DFT results

When MgCuAu2 (P4/mmm) is calculated with r²SCAN, the average Bader volume per Mg atom is 5.4 Å3, the average Bader volume per Cu atom is 11.8 Å3 and the average Bader volume per Au atom is 23.2 Å3. When Fe2Pd7Pt2 (P-1) is calculated with r²SCAN, the average Bader volume per Fe atom is 10.4 Å3, the average Bader volume per Pd atom is 15.0 Å3 and the average Bader volume per Pt atom is 17.4 Å3. When CaBi2PtO6 (R3) is calculated with r²SCAN, the average Bader volume per Ca atom is 11.1 Å3, the average Bader volume per Bi atom is 19.4 Å3, the average Bader volume per Pt atom is 12.8 Å3 and the average Bader volume per O atom is 13.2 Å3. We ran r²SCAN+rVV10 on Ra2P7I (P21/m) and found that its average Bader volume per Ra atom is 31.4 Å3, its average Bader volume per P atom is 24.7 Å3 and its average Bader volume per I atom is 44.2 Å3. We ran r²SCAN on PdCu7 (Fm-3m) and found that its average Bader volume per Pd atom is 15.2 Å3 and its average Bader volume per Cu atom is 11.5 Å3. We ran r²SCAN on PdCu2Zn5 (I4/mmm) and found that its average Bader volume per Pd atom is 17.6 Å3, its average Bader volume per Cu atom is 12.7 Å3 and its average Bader volume per Zn atom is 12.5 Å3. When SrGaSiH (P3m1) is calculated with r²SCAN, the average Bader volume per Sr atom is 18.9 Å3, the average Bader volume per Ga atom is 18.4 Å3, the average Bader volume per Si atom is 28.9 Å3 and the average Bader volume per H atom is 8.7 Å3. When Ti5FeRu4 (P4/mmm) is calculated with r²SCAN, the average Bader volume per Ti atom is 9.3 Å3, the average Bader volume per Fe atom is 16.5 Å3 and the average Bader volume per Ru atom is 19.7 Å3. When CsLaMgI6 (P312) is calculated with r²SCAN+rVV10, the average Bader volume per Cs atom is 41.2 Å3, the average Bader volume per La atom is 23.2 Å3, the average Bader volume per Mg atom is 6.7 Å3 and the average Bader volume per I atom is 55.8 Å3. We ran r²SCAN on YHfAu4 (P4/mmm) and found that its average Bader volume per Y atom is 13.9 Å3, its average Bader volume per Hf atom is 13.2 Å3 and its average Bader volume per Au atom is 22.5 Å3. When C16H28Co2N2O22P4 (P-1) is calculated with r²SCAN+rVV10, the average Bader volume per N atom is 13.3 Å3, the average Bader volume per H atom is 3.6 Å3, the average Bader volume per Co atom is 9.1 Å3, the average Bader volume per C atom is 9.1 Å3, the average Bader volume per P atom is 3.5 Å3 and the average Bader volume per O atom is 16.3 Å3. When VAuGa (P4/nmm) is calculated with r²SCAN, the average Bader volume per V atom is 12.2 Å3, the average Bader volume per Au atom is 20.2 Å3 and the average Bader volume per Ga atom is 14.0 Å3.